Calculated properties

| crystal | symmetry | system | method | remark | result |
|---|---|---|---|---|---|
| cubic columbium carbide | Fm3̄m | interstitial B (Bᵢ) diffusion | RPBE on rescaled r2SCAN geometries | not checked against measurements | migration barrier for 3D diffusion without ZPE correction 1.27 eV; E_m for 3D diffusion (incl. r2SCAN ZPE) 1.27 eV |
| Ga₂O₃ (amorphous) | - | O atom (of a hydroxyl; neighbours Ga at 1.91 Å (which has 4 O), Ga at 2.05 Å (6 O), Ga at 2.30 Å (6 O); H at 0.976 Å; 0.98 Å from the defect) at interstitial H (charge +1; as a hydroxyl; nearest metals Ga at 2.3 Å, Ga at 2.4 Å, Ga at 2.7 Å, Ga at 2.7 Å and Ga at 3.0 Å) | HSE06 ΔSCF on r2SCAN geometries | a learned potential made the glass; without the cell's charged background, about 0.2 eV higher per unit of positive charge | O 1s XPS binding energy shift vs. the mean over O atoms in the defect-free film 1.74 eV |
| OH-terminated a-SiO₂, reconstructed, then dosed with HCl at 1.4 nm⁻² | - | recoil ejection of SiCl(OH) from the surface, kick along the outward normal to the group SiCl(OH) as a whole, which has 2 Si-O bonds to the surface and whose Si lies 2.65 Å below the highest atom, 1.45 nm² cell at 0 K, one trajectory after a recoil of 17.84 eV, the departing fragment being the kicked atoms with any ligands that hung on them, less any that have broken away | r2SCAN molecular dynamics | may be off, as the trajectory didn't conserve energy well; a learned potential made the glass | fragment rise at 8.22 fs 0.52 angstrom; fragment rise at 16.79 fs 1.00 angstrom; fragment rise at 28.77 fs 1.53 angstrom; fragment rise at 43.65 fs 2.02 angstrom; fragment rise at 64.61 fs 2.53 angstrom; fragment rise at 108.78 fs 3.00 angstrom |
| parallel bilayer of GaSe-type InS on ZrSe2 sliding from AbC AbbA to AbC BccB stacking | - | sites lettered from the bottom, anions in capitals, strained to a common lattice | optB86b-vdW | not checked against measurements; sensitive to the choice of valence shells | interlayer binding energy (in AbC AbbA stacking) 20.85 meV/Å²; sliding barrier per unit cell out of AbC AbbA stacking 27.62 meV per unit cell; sliding barrier per area out of AbC AbbA stacking 2.192 meV/Å^2; per-cell sliding energy barrier out of AbC BccB stacking 7.12 meV per unit cell; peak interlayer shear stress (out of AbC AbbA stacking) 434 MPa |
| amorphous In-Zn oxide (In:Zn = 1:5) | - | O atom (bonded to 1 In and 3 Zn at 1.91 to 2.16 Å), defect-free, quenched sample 6 | LAK on r2SCAN geometries | such values missed their lab check; a learned potential made the glass | electric quadrupole coupling constant C_Q of the O-17 nucleus -0.69 MHz |
| surface-hydroxylated anatase TiO₂(001) (4.7 OH_t/nm²) | - | N atom (in C11H24N3Zr; bonded to 2 C and Zr; N-C 1.44 to 1.45 Å, N-Zr 2.11 Å) of reacted ZrCp(NMe2)3 (turned into C11H24N3Zr (with H from the slab, on O)), coverage 0.78 per nm² | r2SCAN ΔSCF on r2SCAN+rVV10 geometries | not checked against measurements; the real surface's full reconstruction is left out; other products may be lower | N 1s chemical shift relative to N bonded to 2 C and Zr in gaseous cyclopentadienyltris(dimethylamido)zirconium, averaged over 3 such atoms -0.36 eV; initial-state part of the N 1s shift (relative to N bonded to 2 C and Zr in gaseous ZrCp(NMe2)3, a mean over 3 such atoms) 0.49 eV; final-state (screening) part of the N 1s shift (relative to N bonded to 2 C and Zr in gaseous ZrCp(NMe2)3, a mean over 3 such atoms) -0.85 eV |
| Si(111) with an on-top H monolayer (one per top Si) plus an additional 3.5 HF per nm² | - | recoil ejection of F from the surface, kick along the outward normal to the F atom, which has 1 F-Si bond to the surface and lies 0.28 Å below the highest atom, 1.15 nm² cell at 0 K, one trajectory after a recoil of 4.66 eV, the departing fragment being the kicked atoms with any ligands that hung on them, less any that have broken away | r2SCAN molecular dynamics | may be off, as the trajectory didn't conserve energy well | fragment rise at 435.51 fs 3.51 angstrom |
| Pt diffusion in the Ru bulk | - | - | RPBE | the same calculation in r2SCAN missed its lab check | activation enthalpy of diffusion, including any defect formation enthalpy 4.68 eV |
| hydroxylated m-HfO₂(1̄11) surface (OH coverage: 2.3 nm⁻² terminal, 2.3 nm⁻² bridging) | - | band of the bend of OH bonded to two Hf (the higher in wavenumber of 2 such; one mode per cell) at the reacting site before the step OH* + MeSO3H → O3SMe* + H2O, 1.3 nm² cell | r2SCAN+rVV10 | not checked against measurements | out-of-plane IR intensity per cell 0.4 km/mol |
| Bi dopant in an asymmetrical Σ9 [11̄0] (111)/(1̄1̄5) tilt grain boundary of FCC Cu | - | one solute atom per 1.00 nm² | r²SCAN | only its sign was checked against measurements | solute-induced change in the work of separation per solute atom in the Rice-Wang model, lowest-energy site on either fracture surface (negative = embrittling) -2.09 eV; change in work of separation per unit area (solute at its most stable site on either fracture surface) -0.34 J/m² |
| In-Ga-Zn oxide (amorphous, 2:1:3 metal atomic ratio) | - | Zn atom (bonded to 4 O; 3.82 Å from the defect) at an O vacancy (charge 0; the missing O was bonded to 2 In, 1 Ga and 1 Zn; nearest metals In at 1.7 Å, Zn at 1.9 Å, Ga at 2.1 Å, In at 2.7 Å and Zn at 3.7 Å) | LAK on r2SCAN geometries | such values missed their lab check; a learned potential made the glass | ⁶⁷Zn quadrupolar coupling constant C_Q -22.0 MHz |
| Sb_Si at the coincidence-site interface between C54 TiSi₂(001) and bcc-Ta(110) | - | one solute atom per 1.18 nm², matched at 6:15 surface cells, rotated by 10.7°, Ta strained by 1.6% and 0.2%, with a the shortest axis and c the longest | PBEsol | the same calculation in r2SCAN missed its lab check; an idealized interface, with no sites tried inside the Ta; the conductor would break within itself first | Rice-Wang change in work of separation per solute atom, solute on the TiSi₂ fracture surface (negative if embrittling) -0.91 eV |